With rev-vdW-DF2, we obtain for an adsorbed F atom on CoSi2(110) with mixed Co–Si termination (the most weakly bound atom of an adsorbed layer of 9.9 F atoms/nm² (8 per cell), with the others left on the surface, most stable site) (remark: the layer reconstructs the surface, and other reconstructions may be lower; metastable, as a structure with a displaced host atom lies lower) a Δz of F from the topmost clean-surface atoms (positive outward) of 1.53 Å, a distance between F and the closest Si atom of 1.62 Å, a distance from F to its nearest F neighbor in the adlayer of 2.49 Å and a QTAIM charge of F of -0.80 e. With rev-vdW-DF2, we obtain for atomic F on the Ir(211) stepped surface (1.4 F atoms/nm², most stable site) a Δz of F from the topmost clean-surface atoms (positive outward) of 1.61 Å, a distance between F and the closest Ir atom of 2.14 Å and a QTAIM charge of F of -0.57 e. Calculations on the saddle-point configuration for an inward F hop at the W(100) surface (1.2 F atoms/nm², between its most stable site up to 2.15 Å deep and that 2.15 to 4.3 Å deep) with rev-vdW-DF2 yield a Δz of F from the topmost clean-surface atoms (positive outward) of -3.30 Å, a distance between F and the closest W atom of 1.99 Å and a QTAIM charge of F of -0.84 e.